{"formula": "GdGaF6", "sg": "R-3", "xc": "r²SCAN", "maximum local magnetic moment [Bohr magnetons]": 6.85, "volume magnetization μ0M [T]": 0.68, "energy by which FM order is favored over the best competing order [meV per magnetic atom]": 0.0}
{"formula": "VCrB", "sg": "Cmcm", "xc": "r²SCAN", "maximum local magnetic moment [Bohr magnetons]": 1.85, "volume magnetization μ0M [T]": 0.00, "abs(P(EF)) [%]": 0.0, "energy by which FM order is favored over the best competing order [meV per magnetic atom]": -55}